Simulation summary

r2SCAN+rVV10//rev-vdW-DF2 predicts that the reaction Ru(acac)2(CO)2(g) + AlH(CH3)2(g) → RuAl(s) + 2 CHCCCH(g) + 6 CO(g) + 17/2 H2(g) (acac: acetylacetonate) (remark: this method missed its lab check, putting depositions too far uphill) has an electronic reaction energy of 18.33 eV, a reaction free energy with each gas at 1 bar (200 °C) of 6.65 eV, a reaction free energy with each gas at 1 bar (300 °C) of 4.66 eV and a reaction free energy with each gas at 1 bar (400 °C) of 2.66 eV.
r2SCAN-D4//ωB97X-D3(BJ) predicts that an intermediate of the gas-phase ligand exchange Co(acac)2 + SiCl4 → Co(acac)Cl + SiCl3OC(CH3)(CHC(CH3)(O)) (quartet, with both the old and the new bonds; acac: acetylacetonate) (remark: not checked against measurements) has an enthalpy at 298 K relative to the separated reactants of 13.6 kJ/mol.
RPBE//r2SCAN+rVV10 gives the reaction O-AlMe(OiPr)* + OH → O-Al(OH)(OiPr)* + Me (ligand's substitution by a radical; following O-H* + AlMe2(OiPr) → O-AlMe(OiPr)* + CH4; the grafted Al is bonded to one O and one OH of the surface) on hydroxylated α-Al$_2$O$_3$(0001) with 15.3 bridging OH/nm² (1.37 nm² supercell) (remark: not checked against measurements) a reaction energy (from the separated reactants to the separated products) of -2.01 eV, a reaction energy (from the separated reactants to the adsorbed products, before desorption) of -2.00 eV and a desorption energy of the gaseous product of -0.02 eV.
rev-vdW-DF2 predicts that a bilayer of boron phosphide on WSSe (Se-W-S from the bottom) in AbA Bc stacking (stacking listed bottom to top, anions in uppercase, layers strained to a common in-plane lattice constant) (remark: not checked against measurements) has a calculated band gap of 0.87 eV.
DFT-PBEsol gives the band of the rock of CH3 bonded to In (the lower in wavenumber of 2 such; 3 modes per cell) at the reacting site after the step InMe3 → InMe2* + Me* on clean Ru(0001) surface (1.0 nm² surface cell) (remark: not checked against measurements; the product may have lower forms) an infrared intensity (per cell, field normal to the surface) of 0.5 km/mol.
DFT-PBEsol gives In_6 on clean Ge(100)-p(2×2) with buckled dimers (putative global minimum, unreacted with the surface) (remark: the same calculation in r2SCAN+rVV10 missed its lab check; the flat form isn't level) a binding energy per atom against isolated adatoms (positive if bound) of 0.27 eV, an energy to detach one atom as an isolated adatom of 0.18 eV, a binding energy per atom against free atoms (positive if bound) of 2.85 eV, an energy to split into adsorbed clusters of 4 and 2 atoms of 0.03 eV and an energy to split into adsorbed clusters of 3 and 3 atoms of 0.22 eV.
r2SCAN+rVV10 predicts that scandium- and tungsten-codoped HfO$_2$, space group Pbcn (No. 60), cation-site fractions 6.25% Sc and 3.12% W (relaxed lattice parameters and positions (zero stress), one Hf$_{29}$Sc$_2$WO$_{64}$ SQS, no configurational averaging) has an effective coordination number of Sc of 5.9, a mean bond length of Sc of 2.104 Å, an effective coordination number of Hf of 5.8, a mean bond length of Hf of 2.078 Å, an effective coordination number of W of 5.6 and a mean bond length of W of 1.913 Å.
RPBE//rev-vdW-DF2 predicts that atomic Ni adsorbed on Ni-terminated δ-Ni2Si(100) (axes b < a < c) precovered with 1.9 PF3 per nm² (1.05 nm² cell) (remark: the same calculation in rev-vdW-DF2 missed its lab check on clean surfaces) has a formation energy (against Ni(s)) of -0.02 eV and a change in adsorption energy from the clean surface (positive if weaker) of 0.06 eV.
rev-vdW-DF2 predicts that the band of the bend of CH bonded to two C, Ir and Pt (the 3rd highest in wavenumber of 4 such; one mode per cell) at the reacting site after the step Pt(MeCp)Me3 → C9H15Pt* + H* (Pt(MeCp)Me3 dissociates at a C-H bond of the ring's methyl) on Ir(111) covered by a quarter monolayer of fcc-hollow O in a (2×2) structure (1.0 nm² surface cell) (remark: such values missed their lab check in r2SCAN+rVV10; the product may have lower forms) has a harmonic wavenumber of 898 cm-1.
DFT-r2SCAN predicts that a freestanding 1.66-nm-thick (101)-oriented thin film of IrSi in Pnma (24-atomic-layer slab, both surfaces Ir-terminated, unrelaxed spacing of 0.21 Å to the subsurface Si layer, T = 300 K, transport along [010]) (remark: not checked against measurements; magnetic here, unlike the bulk, perhaps spuriously; functionals differ widely on its moments) has a ballistic conductance per width (Fermi level shifted by -0.2 eV) of 11.4 G₀/nm, a ballistic conductance per width (Fermi level shifted by -0.1 eV) of 12.9 G₀/nm, a ballistic conductance per width (Fermi level shifted by +0.1 eV) of 12.7 G₀/nm and a ballistic conductance per width (Fermi level shifted by +0.2 eV) of 12.8 G₀/nm.
RPBE predicts that an isolated Co atom adsorbed at the B-type ledge of Ag(111) (triangular microfacet geometry) has an energy at the step's foot relative to the terrace of -0.515 eV.
DFT-r2SCAN predicts that an O atom (bonded to 1 In and 3 Zn; 3.56 Å from the defect) at interstitial H (charge -1; as a hydroxyl; nearest metals Ga at 2.4 Å, In at 2.6 Å, In at 2.7 Å, In at 2.7 Å and In at 3.2 Å) in amorphous In-Ga-Zn-O (In:Ga:Zn = 10:1:1) (remark: such values missed their lab check; a learned potential made the glass; metals trap two of the electrons, and in HSE06 such forms are almost never as stable as charge +1; includes a lasting rearrangement of the glass) has a quadrupole coupling C_Q of ¹⁷O of 2.05 MHz and a field-gradient asymmetry η of 0.52.
DFT-r2SCAN gives a freestanding 0.66-nm-thick (112)-oriented thin film of NbP in I4$_1$md (non-symmetric slab, 6 layers of atoms, niobium-terminated upper face decorated with ordered chlorine adatoms at an areal density of 3.4 nm⁻²) (remark: magnetic here, unlike the bulk, perhaps spuriously) a relaxed interlayer spacing (layers 1 and 2 from the top) of 0.210 Å, a relaxed interlayer spacing (layers 2 and 3 from the top) of 1.897 Å and a relaxed interlayer spacing (layers 3 and 4 from the top) of 0.365 Å.
DFT-r2SCAN gives a Zn atom (neighbours O at 1.96, 2.03, 2.05 and 2.25 Å; H at 1.77 Å; nearest metal In at 2.95 Å; 1.77 Å from the defect) at an O vacancy holding one H (charge -1; as H on metal; the missing O was bonded to 2 In, 1 Ga and 1 Zn; nearest metals In at 1.8 Å, Zn at 1.9 Å, Ga at 2.3 Å, In at 2.6 Å and Zn at 3.0 Å) in InGaZnO$_4$ (amorphous) (remark: such values missed their lab check; a learned potential made the glass; it may ionize in a larger cell; metals trap two of the electrons, and in HSE06 such forms are almost never as stable as charge +1) a quadrupole coupling C_Q of ⁶⁷Zn of -11.7 MHz and a field-gradient asymmetry η of 0.61.
r2SCAN on HSE06 geometries predicts that the vacancy-Ge pair ($\mathrm{V_{Al}}$–$\mathrm{Ge_{Al}}$) in AlN (charge +1, spin 3/2, about Cs symmetry, nucleus: Al with 4 N at 1.87 to 1.89 Å, 1.88 Å from the atom with the most spin, mean of 2 alike) (remark: the isotropic part lacks core polarization) has an isotropic ²⁷Al hyperfine coupling a of -9.60 MHz and an axial ²⁷Al hyperfine coupling b (A∥ = a + 2b) of 0.30 MHz.
r2SCAN+rVV10 predicts that the ligand transfer F* + Al(CH3)3 → CH3* + AlF(CH3)2, which hands CH3 to a top Mg atom (originally bonded to 5 F; already with 1 CH3 in place of as many F) on (110) facet of MgF$_2$ (1.58 nm² supercell) has a zero-point correction to the adsorption energy before reaction of 0.03 eV.